Simulation summary

formula & case & theory & remark & result \\
\hline
Ag_4 on TiN(111) whose next N layer is fully replaced by F & most stable flat-lying geometry & r2SCAN+rVV10 & an idealized termination; the flat form isn't level & closest Ag···Ag contact within the cluster 2.59 angstrom; minimum distance to surface F atoms 2.65 angstrom; Bader net charge on the supported cluster (positive = electron-deficient) 0.24 e; cluster-projected net spin moment, Hirshfeld scheme 0.0 μB; adhesion energy relative to the free cluster frozen in its supported geometry (positive = bound) 0.71 eV \\
Ag_5 on unpassivated Ge(100) p(2×2) (buckled-dimer reconstruction) & lowest-energy non-flat-lying structure & r2SCAN+rVV10 & may include a change of the surface itself; an atom lies within the surface & closest Ag···Ag contact within the cluster 2.67 angstrom; minimum distance to surface Ge atoms 2.58 angstrom; Bader net charge on the supported cluster (positive = electron-deficient) 0.41 e; cluster-projected net spin moment, Hirshfeld scheme 0.0 μB; adhesion energy relative to the free cluster frozen in its supported geometry (positive = bound) 6.48 eV \\